Simulation summary

At the r²SCAN level, an V atom occupying an Ir site in amorphous Ir45Ta55 (averaged over sites) (remark: not checked against measurements; a learned potential made the glass; some hops end in hardly any well; only 2 sites gave a value; sites were chosen for an easy hop of the host's atom) shows a jump barrier into an adjacent iridium vacancy of 0.79 eV.